{"formula": "gaseous TaF2(NH2)", "case": "name: amidodifluorotantalum", "xc": "binary-encounter-Bethe (BEB) theory on Hartree-Fock orbitals with an ωB97M-V threshold", "remark": "not checked against measurements; Hartree-Fock's electronic state may differ from DFT's", "8 eV total electron ionisation (EI) cross-section [Å²]": 0.217, "10 eV total electron ionisation (EI) cross-section [Å²]": 0.831, "12 eV total electron ionisation (EI) cross-section [Å²]": 1.36, "15 eV total electron ionisation (EI) cross-section [Å²]": 2.17, "20 eV total electron ionisation (EI) cross-section [Å²]": 3.51, "30 eV total electron ionisation (EI) cross-section [Å²]": 5.98}
{"formula": "gaseous Hf(NMe2)(OEt)", "case": "name: (dimethylamido)(ethoxo)hafnium", "xc": "binary-encounter-Bethe (BEB) theory on Hartree-Fock orbitals with an ωB97M-V threshold", "remark": "not checked against measurements; Hartree-Fock's electronic state may differ from DFT's", "8 eV total electron ionisation (EI) cross-section [Å²]": 1.07, "10 eV total electron ionisation (EI) cross-section [Å²]": 2.20, "12 eV total electron ionisation (EI) cross-section [Å²]": 3.29, "15 eV total electron ionisation (EI) cross-section [Å²]": 5.15, "20 eV total electron ionisation (EI) cross-section [Å²]": 8.99, "30 eV total electron ionisation (EI) cross-section [Å²]": 14.5}
{"formula": "gaseous ZnMe(NHtBu)", "case": "name: (tert-butylamido)(methyl)zinc", "xc": "binary-encounter-Bethe (BEB) theory on Hartree-Fock orbitals with an ωB97M-V threshold", "remark": "not checked against measurements", "8 eV total electron ionisation (EI) cross-section [Å²]": 0.0238, "10 eV total electron ionisation (EI) cross-section [Å²]": 0.400, "12 eV total electron ionisation (EI) cross-section [Å²]": 0.910, "15 eV total electron ionisation (EI) cross-section [Å²]": 2.45, "20 eV total electron ionisation (EI) cross-section [Å²]": 6.45, "30 eV total electron ionisation (EI) cross-section [Å²]": 12.4}
{"formula": "gaseous WCp(CO)(NO)", "case": "name: carbonyl(cyclopentadienyl)(nitrosyl)tungsten", "xc": "binary-encounter-Bethe (BEB) theory on Hartree-Fock orbitals with an ωB97M-V threshold", "remark": "not checked against measurements; its ionization threshold is unsure; Hartree-Fock's electronic state may differ from DFT's; a ground state's spin is unsure", "8 eV total electron ionisation (EI) cross-section [Å²]": 0.207, "10 eV total electron ionisation (EI) cross-section [Å²]": 1.21, "12 eV total electron ionisation (EI) cross-section [Å²]": 2.55, "15 eV total electron ionisation (EI) cross-section [Å²]": 4.50, "20 eV total electron ionisation (EI) cross-section [Å²]": 8.26, "30 eV total electron ionisation (EI) cross-section [Å²]": 14.5}
{"formula": "gaseous Ni(CO)2(N2)", "case": "name: dicarbonyl(dinitrogen)nickel", "xc": "binary-encounter-Bethe (BEB) theory on Hartree-Fock orbitals with an ωB97M-V threshold", "remark": "not checked against measurements; its ionization threshold is unsure; Hartree-Fock's electronic state may differ from DFT's", "8 eV total electron ionisation (EI) cross-section [Å²]": 0.0103, "10 eV total electron ionisation (EI) cross-section [Å²]": 0.150, "12 eV total electron ionisation (EI) cross-section [Å²]": 0.401, "15 eV total electron ionisation (EI) cross-section [Å²]": 0.905, "20 eV total electron ionisation (EI) cross-section [Å²]": 2.18, "30 eV total electron ionisation (EI) cross-section [Å²]": 5.41}
{"formula": "gaseous Hf(SH)", "case": "name: (sulfanyl)hafnium", "xc": "binary-encounter-Bethe (BEB) theory on Hartree-Fock orbitals with an ωB97M-V threshold", "remark": "not checked against measurements; its ionization threshold is unsure; Hartree-Fock's electronic state may differ from DFT's", "8 eV total electron ionisation (EI) cross-section [Å²]": 0.432, "10 eV total electron ionisation (EI) cross-section [Å²]": 1.54, "12 eV total electron ionisation (EI) cross-section [Å²]": 2.78, "15 eV total electron ionisation (EI) cross-section [Å²]": 4.65, "20 eV total electron ionisation (EI) cross-section [Å²]": 7.01, "30 eV total electron ionisation (EI) cross-section [Å²]": 9.28}
{"formula": "gaseous Y(iPr-fmd)2", "case": "name: bis(N,N'-diisopropylformamidinato)yttrium", "xc": "binary-encounter-Bethe (BEB) theory on Hartree-Fock orbitals with an ωB97M-V threshold", "remark": "not checked against measurements; Hartree-Fock's electronic state may differ from DFT's", "8 eV total electron ionisation (EI) cross-section [Å²]": 2.94, "10 eV total electron ionisation (EI) cross-section [Å²]": 4.19, "12 eV total electron ionisation (EI) cross-section [Å²]": 5.45, "15 eV total electron ionisation (EI) cross-section [Å²]": 9.00, "20 eV total electron ionisation (EI) cross-section [Å²]": 18.4, "30 eV total electron ionisation (EI) cross-section [Å²]": 32.7}
{"formula": "gaseous NbO(NH2)2", "case": "name: diamidooxoniobium", "xc": "binary-encounter-Bethe (BEB) theory on Hartree-Fock orbitals with an ωB97M-V threshold", "remark": "not checked against measurements; Hartree-Fock's electronic state may differ from DFT's", "8 eV total electron ionisation (EI) cross-section [Å²]": 0.0839, "10 eV total electron ionisation (EI) cross-section [Å²]": 0.340, "12 eV total electron ionisation (EI) cross-section [Å²]": 0.698, "15 eV total electron ionisation (EI) cross-section [Å²]": 1.83, "20 eV total electron ionisation (EI) cross-section [Å²]": 4.08, "30 eV total electron ionisation (EI) cross-section [Å²]": 7.28}
{"formula": "gaseous W(CO)(NH3)", "case": "name: ammine(carbonyl)tungsten", "xc": "binary-encounter-Bethe (BEB) theory on Hartree-Fock orbitals with an ωB97M-V threshold", "remark": "not checked against measurements; Hartree-Fock's electronic state may differ from DFT's", "8 eV total electron ionisation (EI) cross-section [Å²]": 0.892, "10 eV total electron ionisation (EI) cross-section [Å²]": 2.20, "12 eV total electron ionisation (EI) cross-section [Å²]": 3.55, "15 eV total electron ionisation (EI) cross-section [Å²]": 5.10, "20 eV total electron ionisation (EI) cross-section [Å²]": 7.18, "30 eV total electron ionisation (EI) cross-section [Å²]": 10.2}
{"formula": "gaseous Zr(SH)2", "case": "name: bis(sulfanyl)zirconium", "xc": "binary-encounter-Bethe (BEB) theory on Hartree-Fock orbitals with an ωB97M-V threshold", "remark": "not checked against measurements; Hartree-Fock's electronic state may differ from DFT's; a ground state's spin is unsure", "8 eV total electron ionisation (EI) cross-section [Å²]": 0.219, "10 eV total electron ionisation (EI) cross-section [Å²]": 0.694, "12 eV total electron ionisation (EI) cross-section [Å²]": 1.95, "15 eV total electron ionisation (EI) cross-section [Å²]": 4.27, "20 eV total electron ionisation (EI) cross-section [Å²]": 7.61, "30 eV total electron ionisation (EI) cross-section [Å²]": 11.2}
{"formula": "gaseous IrCp(CO)(SMe2)", "case": "name: carbonyl(cyclopentadienyl)(dimethyl sulfide)iridium", "xc": "binary-encounter-Bethe (BEB) theory on Hartree-Fock orbitals with an ωB97M-V threshold", "remark": "not checked against measurements; Hartree-Fock's electronic state may differ from DFT's", "8 eV total electron ionisation (EI) cross-section [Å²]": 0.450, "10 eV total electron ionisation (EI) cross-section [Å²]": 1.31, "12 eV total electron ionisation (EI) cross-section [Å²]": 2.90, "15 eV total electron ionisation (EI) cross-section [Å²]": 5.56, "20 eV total electron ionisation (EI) cross-section [Å²]": 11.3, "30 eV total electron ionisation (EI) cross-section [Å²]": 20.0}
{"formula": "gaseous Cu(allyl)", "case": "name: (allyl)copper", "xc": "binary-encounter-Bethe (BEB) theory on Hartree-Fock orbitals with an ωB97M-V threshold", "remark": "not checked against measurements; Hartree-Fock's electronic state may differ from DFT's", "8 eV total electron ionisation (EI) cross-section [Å²]": 0.0518, "10 eV total electron ionisation (EI) cross-section [Å²]": 0.531, "12 eV total electron ionisation (EI) cross-section [Å²]": 1.06, "15 eV total electron ionisation (EI) cross-section [Å²]": 2.11, "20 eV total electron ionisation (EI) cross-section [Å²]": 4.09, "30 eV total electron ionisation (EI) cross-section [Å²]": 7.04}
{"formula": "gaseous Co(CO)2(NO)(PH3)", "case": "name: dicarbonyl(nitrosyl)(phosphine)cobalt", "xc": "binary-encounter-Bethe (BEB) theory on Hartree-Fock orbitals with an ωB97M-V threshold", "remark": "not checked against measurements; its ionization threshold is unsure; Hartree-Fock's electronic state may differ from DFT's; spin-contaminated", "8 eV total electron ionisation (EI) cross-section [Å²]": 0.00289, "10 eV total electron ionisation (EI) cross-section [Å²]": 0.191, "12 eV total electron ionisation (EI) cross-section [Å²]": 0.523, "15 eV total electron ionisation (EI) cross-section [Å²]": 1.21, "20 eV total electron ionisation (EI) cross-section [Å²]": 3.18, "30 eV total electron ionisation (EI) cross-section [Å²]": 7.43}
{"formula": "gaseous Rh(acac)2", "case": "name: bis(acetylacetonato)rhodium", "xc": "binary-encounter-Bethe (BEB) theory on Hartree-Fock orbitals with an ωB97M-V threshold", "remark": "not checked against measurements; Hartree-Fock's electronic state may differ from DFT's", "8 eV total electron ionisation (EI) cross-section [Å²]": 0.0366, "10 eV total electron ionisation (EI) cross-section [Å²]": 0.556, "12 eV total electron ionisation (EI) cross-section [Å²]": 1.39, "15 eV total electron ionisation (EI) cross-section [Å²]": 3.58, "20 eV total electron ionisation (EI) cross-section [Å²]": 9.75, "30 eV total electron ionisation (EI) cross-section [Å²]": 20.0}
{"formula": "gaseous V(NEtMe)4", "case": "name: tetrakis(ethylmethylamido)vanadium", "xc": "binary-encounter-Bethe (BEB) theory on Hartree-Fock orbitals with an ωB97M-V threshold", "remark": "not checked against measurements; Hartree-Fock's electronic state may differ from DFT's", "8 eV total electron ionisation (EI) cross-section [Å²]": 0.325, "10 eV total electron ionisation (EI) cross-section [Å²]": 1.08, "12 eV total electron ionisation (EI) cross-section [Å²]": 2.25, "15 eV total electron ionisation (EI) cross-section [Å²]": 5.55, "20 eV total electron ionisation (EI) cross-section [Å²]": 14.8, "30 eV total electron ionisation (EI) cross-section [Å²]": 29.1}
{"formula": "gaseous TeEt2", "case": "name: diethyltellurium", "xc": "binary-encounter-Bethe (BEB) theory on Hartree-Fock orbitals with an ωB97M-V threshold", "remark": "not checked against measurements", "8 eV total electron ionisation (EI) cross-section [Å²]": 0.144, "10 eV total electron ionisation (EI) cross-section [Å²]": 0.965, "12 eV total electron ionisation (EI) cross-section [Å²]": 2.06, "15 eV total electron ionisation (EI) cross-section [Å²]": 3.87, "20 eV total electron ionisation (EI) cross-section [Å²]": 7.51, "30 eV total electron ionisation (EI) cross-section [Å²]": 12.5}